With r²SCAN+U, we obtain for NH₄MoO₃(IO₃) (#33) a size of the Mo NMR quadrupolar coupling CQ of 4.28 MHz, a highest Mo NQR frequency of 1.23 MHz, a zz component of the I electric-field-gradient tensor in its principal axis system of -54.1 ×10²¹ V/m², an iodine electric field gradient (EFG) asymmetry parameter of 0.08, a size of the I NMR quadrupolar coupling CQ of 901 MHz and a highest I NQR frequency of 270 MHz.
Calculations on BaAu₁₀Sb (barium gold antimonide) (#47) with r2SCAN yield a size of the Sb NMR quadrupolar coupling CQ of 211 MHz and a highest Sb NQR frequency of 61.7 MHz.
With r2SCAN, we obtain for SrEuTiO₄ (strontium europium titanium oxide) (#107) a size of the Eu NMR quadrupolar coupling CQ of 241 MHz, a highest Eu NQR frequency of 72.2 MHz, a zz component of the Ti electric-field-gradient tensor in its principal axis system of 1.46 ×10²¹ V/m², a titanium electric field gradient (EFG) asymmetry parameter of 0.00, a size of the Ti NMR quadrupolar coupling CQ of 8.75 MHz and a highest Ti NQR frequency of 1.87 MHz.
Calculations on ZnCrAs₂O₇ (#14) with r²SCAN+U yield a size of the Cr NMR quadrupolar coupling CQ of 11.7 MHz and a highest Cr NQR frequency of 6.45 MHz.
Calculations on K₃Mo₂O₇Br (#194) with r2SCAN yield a size of the Br NMR quadrupolar coupling CQ of 4.88 MHz and a highest Br NQR frequency of 2.44 MHz.
Calculations on Ti3GeO (Cmcm) with r2SCAN yield a size of the O NMR quadrupolar coupling CQ of 1.54 MHz and a highest O NQR frequency of 0.452 MHz.
Calculations on SrNi(SeO4)2 (R-3) with r²SCAN+U yield a size of the Ni NMR quadrupolar coupling CQ of 2.70 MHz, a highest Ni NQR frequency of 1.35 MHz, a zz component of the Se electric-field-gradient tensor in its principal axis system of -1.15 ×10²¹ V/m² and a selenium electric field gradient (EFG) asymmetry parameter of 0.00.
Calculations on the Hf-Pd-Al compound HfPd₈Al₂ (#71) with r2SCAN yield a size of the Al NMR quadrupolar coupling CQ of 3.81 MHz and a highest Al NQR frequency of 1.06 MHz.
With r2SCAN, we obtain for the Pd-Pt-Bi compound PdPtBi (#12) a size of the Bi NMR quadrupolar coupling CQ of 56.0 MHz and a highest Bi NQR frequency of 8.74 MHz.
With r²SCAN+U+rVV10, we obtain for Cs₂CrI₄ (cesium chromium iodide) (#139) a size of the Cr NMR quadrupolar coupling CQ of 8.79 MHz and a highest Cr NQR frequency of 4.40 MHz.
With r2SCAN, we obtain for Hf₂Cr₃Si (hafnium chromium silicide) (#166) a size of the Cr NMR quadrupolar coupling CQ of 17.6 MHz, a highest Cr NQR frequency of 9.20 MHz, a zz component of the Si electric-field-gradient tensor in its principal axis system of -2.52 ×10²¹ V/m² and a silicon electric field gradient (EFG) asymmetry parameter of 0.01.
Calculations on TiRuSi (titanium ruthenium silicide) (#62) with r2SCAN yield a size of the Ru NMR quadrupolar coupling CQ of 36.0 MHz, a highest Ru NQR frequency of 9.73 MHz, a zz component of the Si electric-field-gradient tensor in its principal axis system of 2.45 ×10²¹ V/m² and a silicon electric field gradient (EFG) asymmetry parameter of 0.21.